Simulation summary

Formula  Space group  System  Method  Remark  Result
4H-silicon carbide  -  pair made of the C self-interstitial and an O interstitial defect, μ_tot(q = -1) = 1 μB, μ_tot(q = -2) = 0 μB  DD-r2SCAN + one-dimensional multiphonon theory with HSE06 coupling  such values missed their lab check badly, and real capture can be far faster  electron capture cross section by direct multiphonon emission at room temperature for the defect in charge state -1 1.5e-17 cm²
monoclinic HfO2  P21/c  Sn on Hf's site next to interstitial H, net spin 1 μB at charge -2 and 0 μB at charge -3  DD-r2SCAN + one-dimensional multiphonon theory with HSE06 coupling  one charge is never the lowest (negative U); the pair isn't bound at some charges; such values missed their lab check badly, and real capture can be far faster  electron capture cross section by direct multiphonon emission at room temperature for the defect in charge state -2 7.3e-19 cm²